{"compound": "LiGaSi2O6 clinopyroxene", "space_group": "C2/c, monoclinic", "method": "the Bethe-Salpeter equation (on r2SCAN's bands)", "lowest singlet exciton binding energy from the Bethe–Salpeter equation [eV]": 0.663, "exciton singlet–triplet splitting [meV]": 164.3, "first bright exciton's oscillator strength in its most strongly absorbed polarisation [per nm³]": 2.686, "total oscillator strength per unit volume of the lowest-energy bright exciton [per nm³]": 0.90, "E(first non-dark singlet) − E(S_1) [meV]": 0.000, "splitting between the lowest singlet and the lowest bright exciton [meV]": 0.000}
{"compound": "orthorhombic NbWB", "space_group": "Cmcm, orthorhombic", "method": "GGA-PBEsol", "net magnetization [Bohr magnetons per atom]": 0.0}